First-principles data

Calculations on the reaction Sc(SiH3)Cl2(g) → ScCl2(g) + SiH3(g) with CCSD(T)//ωB97X-D3(BJ) (remark: not checked against measurements) yield a BDE at 0 K of 2.68 eV.

With r2SCAN+rVV10, we obtain for GaEt3 adsorbed on 4H-SiC(0001), with one OH on each top Si atom (coverage 1.02 per nm², intact) (remark: not checked against measurements; an idealized termination) an energy of adsorption, negative when adsorption is favorable of -0.75 eV.

Calculations on an H on metal at an O vacancy holding one H (charge +1) in amorphous In-Ga-Zn-O (In:Ga:Zn = 1:1:4) with r²SCAN (remark: such values missed their lab check, which had only other elements; a learned potential made the glass; some sites include a lasting rearrangement of the glass) yield a ²H nuclear quadrupole coupling constant C_Q (mean absolute value, 12 sites) of 0.050 MHz, a smallest absolute ²H quadrupole coupling constant C_Q among 12 sites of 0.035 MHz, a max abs(C_Q) for ²H over 12 sites of 0.096 MHz and a 1σ variation over 12 sites in the unsigned ²H NMR quadrupolar coupling C_Q of 0.017 MHz.

With ωB97M-V/C-PCM//B3LYP-D4, we obtain for Si–Si bond breaking by F⁻ attack on SiH2(OH)-SiH3 in water (cluster model for Si) (explicit solvation by 3 further H2O, 1 mol dm⁻³ etchant, by an associative mechanism) (remark: this method missed its lab check; in ωB97M-V/SMD it lies below a neighboring minimum, so is no barrier from that side) a G_rel of the 3rd TS (H transfer, T = 25 °C, zero at separated reactants) of 36.0 kJ/mol.

With r2SCAN with semicore states, we obtain for an O atom (bonded to 3 In and 1 Ga at 1.89 to 2.37 Å) in amorphous In-Ga-Zn-O (In:Ga:Zn = 1:2:1) (pristine, quenched model 1) (remark: such values missed their lab check; a learned potential made the glass) a ¹⁷O quadrupolar coupling constant C_Q of 4.71 MHz.

With PBE0-D3(BJ) on r2SCAN+rVV10 geometries, we obtain for the reaction Si-CH3 + NH3 → Si-NH2 + CH4 of one molecule with one Si-CH3 bond in organosilicate glass (SiCOH) with CH3/Si = 1 (Si22C22O33H66 model) (for one representative 1.83 Å Si–C bond, attacked Si coordinated by 3 O and 1 C, leaving C by 3 H and 1 Si, at 110°, 111° and 111° to the breaking bond) (remark: the glass is a bond-switching model; the molecule splits at another bond first) a theoretical HOMO–LUMO gap of the product cell at Γ of 6.95 eV.

With r2SCAN+rVV10//rev-vdW-DF2, we obtain for the elementary step OH* + * → H* + O* on Mo(110) with 8.0 O/nm² pre-adsorbed (in-plane cell area 1.12 nm²) (remark: the same calculation in rev-vdW-DF2 missed its lab check on clean surfaces' barriers; the layer rearranges into a higher form than its reference, and a lower one may exist) a reaction barrier measured from the adsorbed reactant of 1.22 eV, an activation energy of the reverse reaction from the separately adsorbed products of 1.88 eV and a transition-state energy relative to that on the clean surface, both referenced to the gas phase of 0.76 eV.

Calculations on PH3 adsorbed on hydroxylated monoclinic ZrO2(-111), with 4.5 bridging OH per nm² (coverage 0.75 per nm², intact) with rev-vdW-DF2//r2SCAN+rVV10 (remark: not checked against measurements) yield an energy of adsorption, negative when adsorption is favorable of -0.53 eV.

Calculations on Na on Si's site in β-Si3N4 [P63/m] (charge -3, no free-carrier scattering, 1e20 defects/cm³) with HSE06 (partly with r2SCAN force constants) + T-matrix and Boltzmann transport (remark: the same calculation in r2SCAN missed its lab check on dopants that give free carriers; the defect's scattering is probably a little low; this method makes the pure crystal's conductivity far too high) yield a lattice thermal conductivity perpendicular to the c axis at room temperature of 51.8 W m⁻¹ K⁻¹ and a c-axis lattice thermal conductivity κL at room temperature of 91.6 W m⁻¹ K⁻¹.

Calculations on the gas-phase dissociative electron attachment e⁻ + Ge(OMe) → Ge + OCH3⁻ with ωB97M-V//ωB97X-D3(BJ) (remark: not checked against measurements; an atom's spin-orbit lowering may be too small) yield a thermodynamic threshold energy at 0 K of 2.16 eV.

Calculations on NH3 on amorphous SiO2 with 4.1 Si-CH3 groups/nm² (associative (non-dissociative) adsorption at 0.69 nm⁻²) with rev-vdW-DF2//r2SCAN+rVV10 (remark: not checked against measurements; one small patch, and a learned potential made the glass) yield an energy of adsorption, negative when adsorption is favorable of -0.36 eV.

With r²SCAN, we obtain for a B_Mg-Na_Mg pair in B1 magnesium oxide (charge 0, Cs symmetry, local vibrational mode: the 4th highest of 4) (remark: its lab check passed, but had no case like this) a harmonic frequency of 759 cm^-1 and a mode wavenumber in the harmonic approximation (defect B as B-10 rather than B-11) of 781 cm^-1.

With PW6B95-D3(BJ)//ωB97X-D3(BJ), we obtain for the gas-phase ligand exchange Ir(MeCp)(cod) + Al(CH3)3 → Ir(CH3)(cod) + Al(MeCp)(CH3)2 (cod: 1,5-cyclooctadiene) (remark: not checked against measurements) a ΔHr(T = 298 K) of 166.3 kJ/mol.

Calculations on the N_i defect in RhSi (rhodium silicide) [Pnma, #62] with PBEsol + defect scattering theory (remark: not checked against measurements; only the initial slope, as a whole at.% may add far less) yield an isotropic average of the dilute-limit defect resistivity per at.% of 300 μΩ cm per at.%.

Calculations on the reaction Rh(CH2CHCHCH2)(Cp)* → Rh(cyclo[CCHCHCHCH])(CH2CHCHCH2)* + H* on Rh(211) with r2SCAN+rVV10//rev-vdW-DF2 (remark: this method puts whole depositions too far uphill; the slab's lower magnetic state isn't used) yield a ΔE_rxn (species adsorbed separately) of -1.06 eV.

With HSE06 on r2SCAN geometries, we obtain for In-site-doped InAs (F-43m) with 6.6×10²⁰ Zn atoms per cm³ (3.7% of that sublattice) (without spin-orbit coupling, r2SCAN+rVV10 cell size and shape kept as before doping, periodically spaced neutral dopants) (remark: not checked against measurements) a ΔEV on doping (host-core aligned) of 0.078 eV, a spectral weight PKm(k) of the valence band edge state of 99 %, a VBM weight on Zn of 1.3 %, a change in CBM energy due to doping, with the host atom cores as reference of 0.062 eV, a retained spectral weight at the conduction band minimum (CBM) of 100 % and a Zn-projected weight of the conduction-band edge of 1.4 %.

Calculations on e + RuOBr3 → O + RuBr3+ + 2e (dissociative ionization, gas phase) with r2SCAN-D4//ωB97X-D3(BJ) (remark: not checked against measurements; a ground state's spin is unsure) yield a thermodynamic threshold energy at 0 K of 13.44 eV.

Calculations on the Ir_i defect in monoclinic hafnium oxide (μ_tot(q = +4) = 1 μB, μ_tot(q = +3) = 0 μB) with DD-r2SCAN (remark: an unsure charge correction; such values missed their lab check) yield a luminescence band width at 0 K for capture of an electron by the defect with charge +4 of 0.51 eV.

Calculations on the reaction AlH(N(CH3)3)* → AlH* + N(CH3)3* on Cu(111) with r2SCAN+rVV10//rev-vdW-DF2 (remark: this method puts whole depositions too far uphill) yield a ΔE_rxn (species adsorbed separately) of 0.20 eV.

With harmonic transition-state theory on r2SCAN+rVV10//rev-vdW-DF2, we obtain for the reaction CH3CH2I* → CH2CH2I* + H* on Ni(111) (remark: the same calculation in rev-vdW-DF2 missed its lab check on barriers; further bonds break past the saddle) a log₁₀ of the forward rate constant kf (s⁻¹) at 200 °C of 4.6, a log₁₀ of the forward rate constant kf (s⁻¹) at 300 °C of 6.0, a log₁₀ of the forward rate constant kf (s⁻¹) at 400 °C of 7.0, a 300 °C reverse rate constant per site at unit coverages, log10(k/s⁻¹) of 11.4 and a reactive sticking coefficient at 300 °C (log10) of -0.4.

With HSE06 ΔSCF on r2SCAN+rVV10 geometries, we obtain for a C atom (in C2H4O; bonded to H, O and C, and to N of the surface) of reacted MeCHO (turned into C2H6NO (with NH2 from the slab, on Si)) on amorphous Si2N2O with 1.7 NH2, 3.4 OH and 3.4 NH per nm² (surface coverage 0.85 nm⁻²) (remark: not checked against measurements; one small patch, and a learned potential made the glass; the surface is metastable, as it has a lower form; other products may be lower) a core-level C 1s binding-energy shift (relative to C bonded to H, O and C in gaseous MeCHO) of -1.55 eV.

Calculations on O in place of N at the 180° domain wall on (21-30) in wurtzite AlN (an IDB* with a kink every 2½ cells, whose step moves those kinks, at +4% biaxial strain across the polar axis, charge +1, one defect per 83 Å² of wall) with PBEsol on r2SCAN+rVV10 geometries (remark: not checked against measurements; uncorrected for its images' field, which can attract the wall) yield an energy of attraction between the defect and the domain wall (negative if they repel) of 0.097 eV and an energy difference between the two domains (absolute value) of 0.000 eV.

Calculations on tantalum-doped SnO2 (space group P42/mnm) with 6.25% of the tin substituted (1.7×10²¹ dopant atoms/cm³) (non-SOC calculation, ordered array of neutral impurities, host at its undoped r2SCAN lattice constants) with LAK on r2SCAN geometries (remark: not checked against measurements; dopant states pin the Fermi level, so the carrier count is an estimate) yield a mean energy of the lowest Ta d level in the conduction band (above the valence band edge) of 3.75 eV, a bottom of the lowest Ta d level in the conduction band (above the valence band edge) of 3.49 eV, a top of the lowest Ta d level in the conduction band (above the valence band edge) of 3.82 eV, a filling of the lowest Ta d level in the conduction band of 9 % and a share on Ta of the lowest Ta d level in the conduction band of 60 %.

Calculations on the etch step F2(g) → F (on a further H) + F (on a further Si), with the surface's Si-H parted, which frees HF (the first reaction of F2 near the Si-Si back bond of (*Si)3SiF) on Si(111), with one H on each top Si atom (1.15 nm² cell) with RPBE//r2SCAN+rVV10 (remark: not checked against measurements) yield a reaction energy from the separated reactants to the product of -6.18 eV.

Calculations on Fe diffusing by the vacancy mechanism in TiSi2 (titanium disilicide) [Fddd, #70] (substitutional on the Ti site, paired with V_Ti, lattice parameters a < b < c) with optB86b-vdW on r2SCAN geometries (remark: the same calculation in r2SCAN missed its lab check; an upper bound; a lower path may be missing) yield a Q at fixed vacancy concentration of 3.36 eV.

Calculations on one N atom replacing one O atom in amorphous In-Ga oxide (In:Ga atomic ratio 3:1) (averaged over sites) with HSE06 (remark: a learned potential made the glass; not checked against measurements, and a related check on crystals missed) yield a ΔE for filling V_O with ½N2 (q = +2 → -1, EF = E_CBM, negative if favorable) of 1.25 eV.

Calculations on the pre-reaction complex of the gas-phase ligand exchange AlCl3 + SiH3N(CH3)2 → Al(N(CH3)2)Cl2 + SiH3Cl (in the singlet electronic state) with ωB97M-V//ωB97X-D3(BJ) (remark: not checked against measurements) yield a relative enthalpy ΔH at 298 K (isolated reactants taken as zero) of -157.9 kJ/mol.

Calculations on an O atom (bonded to 4 In at 2.18 to 2.27 Å) in amorphous In-Ga-Zn-O (In:Ga:Zn = 2:2:1) (pristine, quenched model 8) with r2SCAN with semicore states (remark: such values missed their lab check; a learned potential made the glass) yield a ¹⁷O quadrupolar coupling constant C_Q of -1.10 MHz.

Calculations on an As vacancy (charge +1; 1.9 Å into the In0.5Ga0.5As from the interface; nearest its centre are In at 2.3 Å, Ga at 2.6 Å and In at 3.1 Å) in a stack of Al2O3/In0.5Ga0.5As(001) with the substrate ending in a cation plane with PBEsol on HSE06 geometries (remark: atoms' shifts narrowly missed their lab check; one small model of the interface; the alloy is an ordered stand-in) yield an In 3d ΔBE due to the defect (initial state, single atom, r = 4.3 Å from the defect centre) of 0.00 eV, an As 3d ΔBE due to the defect (initial state, single atom, r = 4.3 Å from the defect centre) of 0.18 eV and an As 3d ΔBE due to the defect (initial state, single atom, r = 4.4 Å from the defect centre) of 0.14 eV.

With PBEsol on rescaled r2SCAN geometries, we obtain for the P_i defect in NiSi (nickel monosilicide) [Pnma, #62] (most stable site, P takes a site of Ni and pushes that atom out, P next to 3 Ni and 4 Si, host Ni displaced off the lattice sites, P taken from PH3 with release of H2) (remark: not checked against measurements) an E_sol (no ZPE) of 2.53 eV and a ZPE-corrected solution energy (ZPE from r2SCAN) of 2.36 eV.

Calculations on Si–N bond cleavage by F⁻ in the silicon nitride cluster model Si(OH)3-NH2 in aqueous solution (explicit solvation by 4 further H2O, 1 mol dm⁻³ etchant, by an associative mechanism) with ωB97M-V/SMD//B3LYP-D4 (remark: this method missed its lab check; ωB97M-V's Si-N barriers are far below those from measured etch rates) yield a Gibbs free energy of activation ΔG‡ at 25 °C for the greatest climb from the reactants or any previously reached minimum of 40.5 kJ/mol, a base-10 logarithm of the per-bond Eyring rate in s⁻¹ at 25 °C and an etchant concentration of 1 mol L⁻¹ of 5.7 and a per-bond log_10(k_TST/L mol⁻¹ s⁻¹) at 25 °C in the dilute limit of 5.7.

Calculations on a single Ru adatom on W(110), with half a layer of O in threefold hollows (2×1) (including any reaction with the surface) with PBEsol (remark: the same calculation in r2SCAN+rVV10 missed its lab check; it reacts with the surface, and a lower structure may well be missing) yield an adatom binding energy Eb, free-atom reference (positive = bound) of 6.02 eV.